## amorphous In-Ga-Zn oxide (In:Ga:Zn = 2:3:1), O atom (bonded to 2 In and 1 Ga; 3.29 Å from the defect) at interstitial H (charge -1; as H on metal; nearest metals In at 1.8 Å, In at 2.1 Å, Ga at 2.9 Å, In at 3.0 Å and Ga at 3.4 Å)
DFT (r2SCAN) results
remark: such values missed their lab check; a learned potential made the glass; usually not the lowest form at this charge
C_Q(¹⁷O): 4.45 MHz
quadrupolar asymmetry parameter ηQ: 0.38

## amorphous In₂O₃ (a-In₂O₃), O atom (of a hydroxyl; neighbours In at 2.18 Å (which has 6 O), In at 2.18 Å (5 O), In at 2.57 Å (6 O); H at 0.970 Å; 0.97 Å from the defect) at interstitial H (charge +1; as a hydroxyl; nearest metals In at 2.6 Å, In at 2.6 Å, In at 2.8 Å, In at 2.8 Å and In at 3.5 Å)
HSE06 on r2SCAN geometries results
remark: such values missed their lab check; a learned potential made the glass
C_Q(¹⁷O): -5.89 MHz
quadrupolar asymmetry parameter ηQ: 0.80

## a-In–Ga–Zn–O with cation ratio In:Ga:Zn = 4:1:1, O atom (bonded to 2 In and 1 Ga at 1.86 to 2.20 Å), pristine structure from quench run 4
LAK on r2SCAN geometries results
remark: such values missed their lab check; a learned potential made the glass; the sign means little, as η is near 1
C_Q(¹⁷O): -5.08 MHz

## a-InGaO (In:Ga = 1:5), O atom (bonded to 1 In and 2 Ga; 3.21 Å from the defect) at an O vacancy (charge +2; the missing O was bonded to 1 In and 2 Ga; nearest metals Ga at 2.0 Å, In at 2.4 Å, Ga at 2.5 Å, Ga at 3.4 Å and Ga at 3.7 Å)
HSE06 on r2SCAN geometries results
remark: such values missed their lab check; a learned potential made the glass; the structure isn't a minimum in HSE06; includes a lasting rearrangement of the glass
C_Q(¹⁷O): 3.52 MHz